Formula & Space group & System & Method & Remark & Result & experiment \\
\hline
cadmium silicon diphosphide & I-42d, no. 122 & uniaxial strain ∥ [110]: +1.2% & r2SCAN+D4 & - & ⟨ε$_∞$⟩ 9.621; directionally averaged long-wavelength refractive index 3.102 & unstrained CdSiP2 (I-42d): refractive index = 3.414 (at 632.8 nm, in the basal plane, 300 K) \\
FrRb$_2$TaO$_4$ & I-42m, no. 121 & biaxially strained by +2% in the (001) plane & DFT (PBEsol) & - & ⟨ε$_∞$⟩ 2.889; directionally averaged long-wavelength refractive index 1.700; birefringence (n$_e$ − n$_o$) 0.007 & - \\
CsSnCO$_3$F & P-6m2, no. 187 & - & DFT-LDA & - & ⟨ε$_∞$⟩ 3.794; directionally averaged long-wavelength refractive index 1.948; birefringence (n$_e$ − n$_o$) -0.141 & - \\
Cs$_2$HfBr$_2$I$_4$ & C2/m, no. 12 & - & DFT (PBEsol) & - & ⟨ε$_∞$⟩ 4.096; directionally averaged long-wavelength refractive index 2.024 & - \\
SrGa$_4$Se$_7$ & C2/c, no. 15 & - & DFT (PBEsol) & doubtful & ⟨ε$_∞$⟩ 7.027; directionally averaged long-wavelength refractive index 2.651 & - \\
lutetium digermanate & C2/m, no. 12 & - & DFT (PBEsol) & - & ⟨ε$_∞$⟩ 3.608; directionally averaged long-wavelength refractive index 1.900 & - \\
Ba$_3$SrTa$_2$O$_9$ & P-3m1, no. 164 & - & EV93 & - & ⟨ε$_∞$⟩ 4.237; directionally averaged long-wavelength refractive index 2.058; birefringence (n$_e$ − n$_o$) -0.065 & - \\
RbKPdBr$_4$ & Pmmm, no. 47 & sheared by +2.25% between the [001] and [100] axes & DFT (PBEsol) & doubtful & ⟨ε$_∞$⟩ 3.124; directionally averaged long-wavelength refractive index 1.767 & - \\
CsKNa$_2$C$_4$ & Pmm2, no. 25 & - & r2SCAN meta-GGA & - & ⟨ε$_∞$⟩ 2.751; directionally averaged long-wavelength refractive index 1.659 & - \\
BeAu$_2$SiS$_4$ & I-4, no. 82 & - & DFT (PBEsol) & doubtful & ⟨ε$_∞$⟩ 8.999; directionally averaged long-wavelength refractive index 3.000 & - \\
reidite (zirconium(IV) silicate) & I4$_1$/a, no. 88 & - & DFT-LDA & - & ⟨ε$_∞$⟩ 4.568; directionally averaged long-wavelength refractive index 2.137; birefringence (n$_e$ − n$_o$) -0.013 & ZrSiO4 (phase not stated): electronic permittivity = 3.8 (from refractive index squared); ZrSiO4 (zircon, I41/amd): refractive index = 1.923 (at 589 nm, approximate), size of the birefringence = 0.059 (at 589 nm) \\
ordered Rb$_{0.8}$K$_{0.2}$H & R-3m, no. 166 & biaxially strained by -2% in the (0001) plane & r2SCAN+D3(BJ) & - & ⟨ε$_∞$⟩ 2.656; directionally averaged long-wavelength refractive index 1.630; birefringence (n$_e$ − n$_o$) 0.003 & - \\
K$_2$CaI$_3$Br & Cm, no. 8 & - & DFT (PBEsol) & - & ⟨ε$_∞$⟩ 3.427; directionally averaged long-wavelength refractive index 1.851 & - \\
InGa2Al3As6 & P3m1 & on the lattice of InGa2Al3P6 & GAM & doubtful & ⟨ε$_∞$⟩ 9.621; directionally averaged long-wavelength refractive index 3.102 & - \\
calcium pyrovanadate & P-1, no. 2 & uniaxial strain ∥ [010]: -1.5% & r2SCAN+D3(BJ) & - & ⟨ε$_∞$⟩ 3.803; directionally averaged long-wavelength refractive index 1.950 & - \\
Ca$_3$SeO$_6$ & R-3, no. 148 & - & DFT (PBEsol) & - & ⟨ε$_∞$⟩ 3.901; directionally averaged long-wavelength refractive index 1.975; birefringence (n$_e$ − n$_o$) -0.001 & - \\